DFT results

formula & symmetry & theory & result \\
\hline
orthorhombic RbLiTl2Te2 & Pmc2_1 & r²SCAN+rVV10 & Li quadrupolar coupling constant CQ (absolute value) 0.207 MHz; highest zero-field quadrupole resonance frequency of the Li nuclei 0.104 MHz \\
hexagonal ErZn5 & P6_3/mmc & r²SCAN & erbium 5d occupation number per atom 3.0; band center ε_5d − EF of occupied Er states -2.22 eV; zinc 3d occupation number per atom 10; band center ε_3d − EF of occupied Zn states -7.70 eV \\